DFT results

Formula, Symmetry, Functional, Remark, Heat of formation [eV atom⁻¹]
In2GaSb3, P3m1, r2SCAN, doubtful: it includes the strain energy of another functional's geometry, -0.22
Hf2Zr2C3N, R-3m, LDA, doubtful: it includes the strain energy of another functional's geometry, -1.41
Pt2SSe2Te, P3m1, LDA, doubtful: it includes the strain energy of another functional's geometry, -0.33
Al4PSb2As, Pmm2, PET-OMAD-S (machine-learned potential), -, -0.27